Calculated properties

According to AM05, IrRh3 (space group Pm-3m, No. 221) has a cell volume per atom of 13.5 Å³/atom.
At the r2SCAN+D3(BJ) level, HfZrBr5Cl (space group Cm, No. 8) shows a calculated band-gap energy of 0.30 eV.